Computed values

An O atom (bonded to 2 Ga and 1 Zn at 1.83 to 1.99 Å) (the lower in coupling of 2 such) in low-density non-crystalline InGaZnO4 (mass density 4.75 g/cm³) (quenched, defect-free, sample ID 1) was studied in r²SCAN (remark: such values missed their lab check; a learned potential made the glass), where its quadrupole coupling C_Q of ¹⁷O equals 4.77 MHz and its field-gradient asymmetry η equals 0.24.